Computed values

Task: estimate the DFT (r2SCAN) result for Mg8In2Ga (C2/m).
Answer: In 5s orbital occupancy per atom 1.6, band center ε_5s − EF of occupied In states -5.55 eV, In 5p orbital occupancy per atom 3.3, band center ε_5p − EF of occupied In states -2.79 eV, Ga 4s orbital occupancy per atom 1.7 and band center ε_4s − EF of occupied Ga states -6.10 eV

Task: estimate the DFT (r2SCAN) result for CaPtGeSi (Cmcm).
Answer: Pt 5d orbital occupancy per atom 9.0, band center ε_5d − EF of occupied Pt states -4.54 eV, Ge 4s orbital occupancy per atom 1.5, band center ε_4s − EF of occupied Ge states -8.97 eV, Ge 4p orbital occupancy per atom 3.2 and band center ε_4p − EF of occupied Ge states -3.13 eV

Task: estimate the r2SCAN+U result for stillwellite (CeSiBO5) (No. 144).
Answer: Ce 5d orbital occupancy per atom 1.0, centroid of the occupied Ce 5d PDOS (E_VBM = 0) -5.19 eV, Ce 4f orbital occupancy per atom 1.2, centroid of the occupied Ce 4f PDOS (E_VBM = 0) -0.24 eV, Si 3p orbital occupancy per atom 0.9 and centroid of the occupied Si 3p PDOS (E_VBM = 0) -6.48 eV

Task: estimate the DFT (r2SCAN) result for CaCo3Rh3As4 (P-6m2).
Answer: Co 3d orbital occupancy per atom 7.9, band center ε_3d − EF of occupied Co states -2.09 eV, Rh 4d orbital occupancy per atom 8.4, band center ε_4d − EF of occupied Rh states -3.00 eV, As 4s orbital occupancy per atom 1.6 and band center ε_4s − EF of occupied As states -12.24 eV

Task: estimate the r2SCAN+rVV10 result for CsSbS6 (P21/c).
Answer: Cs 5p orbital occupancy per atom 6.0, centroid of the occupied Cs 5p PDOS (E_VBM = 0) -7.90 eV, Sb 5s orbital occupancy per atom 1.8, centroid of the occupied Sb 5s PDOS (E_VBM = 0) -8.10 eV, Sb 5p orbital occupancy per atom 2.5 and S 3p orbital occupancy per atom 4.3

Q: What does r2SCAN+U+rVV10 give for monoclinic Fe2NiCsCl8 (No. 12)?
A: The Cl 3p orbital occupancy per atom is 5.6 and the band center ε_3p − EF of occupied Cl states is -3.07 eV.

Task: estimate the DFT (r2SCAN) result for orthorhombic AgOHF (No. 19).
Answer: F 2p orbital occupancy per atom 5.7 and centroid of the occupied F 2p PDOS (E_VBM = 0) -3.73 eV

Q: What does DFT (r2SCAN) give for tetragonal Ni7Ge2Si (No. 139)?
A: The Si 3p orbital occupancy per atom is 3.1 and the band center ε_3p − EF of occupied Si states is -4.95 eV.

Q: What does DFT (r2SCAN) give for orthorhombic Ni5Sc12Sb (No. 71)?
A: The Sb 5p orbital occupancy per atom is 4.1 and the band center ε_5p − EF of occupied Sb states is -3.52 eV.

Task: estimate the DFT (r2SCAN) result for monoclinic Pd3IrGe4 (No. 6).
Answer: Ge 4p orbital occupancy per atom 2.6 and band center ε_4p − EF of occupied Ge states -4.03 eV

Q: What does r2SCAN+rVV10 give for triclinic RhGd6Cl10 (No. 2)?
A: The Gd 5d orbital occupancy per atom is 1.7, the centroid of the occupied Gd 5d PDOS (E_VBM = 0) is -3.56 eV, the Gd 4f orbital occupancy per atom is 7.1, the centroid of the occupied Gd 4f PDOS (E_VBM = 0) is -6.27 eV, the Rh 4d orbital occupancy per atom is 8.1 and the centroid of the occupied Rh 4d PDOS (E_VBM = 0) is -3.27 eV.

Task: estimate the DFT (r2SCAN) result for trigonal ScCa2S3 (No. 164).
Answer: Sc 3d orbital occupancy per atom 1.8, S 3p orbital occupancy per atom 5.2 and band center ε_3p − EF of occupied S states -4.73 eV

Task: estimate the DFT (r2SCAN) result for Ce3N4 (R-3m).
Answer: Ce 5d orbital occupancy per atom 1.8, centroid of the occupied Ce 5d PDOS (E_VBM = 0) -2.48 eV, Ce 4f orbital occupancy per atom 0.9, centroid of the occupied Ce 4f PDOS (E_VBM = 0) -1.15 eV, N 2p orbital occupancy per atom 3.8 and centroid of the occupied N 2p PDOS (E_VBM = 0) -1.75 eV

Task: estimate the r2SCAN+rVV10 result for orthorhombic NaAs4O6Br (No. 62).
Answer: As 4s orbital occupancy per atom 1.4, centroid of the occupied As 4s PDOS (E_VBM = 0) -7.64 eV, As 4p orbital occupancy per atom 1.7, centroid of the occupied As 4p PDOS (E_VBM = 0) -4.55 eV, O 2p orbital occupancy per atom 4.9 and centroid of the occupied O 2p PDOS (E_VBM = 0) -4.02 eV

Q: What does r2SCAN+rVV10 give for hexagonal Bi2Sn3AuCa3 (No. 189)?
A: The Au 5d orbital occupancy per atom is 9.6, the band center ε_5d − EF of occupied Au states is -5.25 eV, the Sn 5s orbital occupancy per atom is 1.7, the band center ε_5s − EF of occupied Sn states is -7.03 eV, the Sn 5p orbital occupancy per atom is 3.0 and the band center ε_5p − EF of occupied Sn states is -2.93 eV.

Task: estimate the DFT (r2SCAN) result for LaPdAlN (P4/nmm).
Answer: Al 3p orbital occupancy per atom 1.7, band center ε_3p − EF of occupied Al states -3.22 eV, N 2p orbital occupancy per atom 4.1 and band center ε_2p − EF of occupied N states -3.32 eV